Calculated properties

the study of adsorption in HSE06 (starting from r2SCAN's structures) run on Hf3Al3C5 [P63/mmc], (0001) surface finished: hydrogen adsorption energy calculated with the HSE06 hybrid functional = -1.07 eV
the study of adsorption in HSE06 (starting from r2SCAN's structures) run on TiN(100) slab finished: hydrogen adsorption energy calculated with the HSE06 hybrid functional = 0.13 eV, nitrogen adsorption energy calculated with the HSE06 hybrid functional = 1.14 eV, ΔΔE_ads(H − N) from HSE06 hybrid DFT = -1.01 eV
the study of adsorption in HSE06 (starting from r2SCAN+rVV10's structures) run on Ga2GeTe(110) slab [I-42d, tetragonal] finished: hydrogen adsorption energy calculated with the HSE06 hybrid functional = 0.13 eV
the study of adsorption in HSE06 (starting from r2SCAN's structures) run on NbCuGe(210) slab [Pnma, orthorhombic] finished: hydrogen adsorption energy calculated with the HSE06 hybrid functional = -0.602 eV, CO adsorption energy (HSE06) = -1.46 eV, HSE06-calculated ΔE_H* − ΔE_CO* = 0.86 eV
the study of adsorption in HSE06 (starting from r2SCAN's structures) run on NaOCN [R3m], (11-20) surface finished: hydrogen adsorption energy calculated with the HSE06 hybrid functional = 1.21 eV
the study of adsorption in HSE06 (starting from r2SCAN's structures) run on antiperovskite Pr3InN(100) slab finished: hydrogen adsorption energy calculated with the HSE06 hybrid functional = -0.82 eV, nitrogen adsorption energy calculated with the HSE06 hybrid functional = -1.54 eV, ΔΔE_ads(H − N) from HSE06 hybrid DFT = 0.72 eV
the study of adsorption in HSE06 (starting from r2SCAN's structures) run on Nb5Ge3C(11-22) slab [P63/mcm, hexagonal] finished: hydrogen adsorption energy calculated with the HSE06 hybrid functional = -0.97 eV, nitrogen adsorption energy calculated with the HSE06 hybrid functional = -1.52 eV, ΔΔE_ads(H − N) from HSE06 hybrid DFT = 0.55 eV
the study of adsorption in HSE06 (starting from r2SCAN's structures) run on BaInAlTe4 [P4/nbm], (100) surface finished: hydrogen adsorption energy calculated with the HSE06 hybrid functional = 1.36 eV